DFT results

| formula | symmetry | theory | remark | formation enthalpy [eV atom⁻¹] |
|---|---|---|---|---|
| hexagonal ScZnTl | P63/mmc | PBE | - | -0.16 |
| rhombohedral ordered Sc0.6In0.4N | R-3m | PBE | doubtful: it includes the strain energy of another functional's geometry | -1.04 |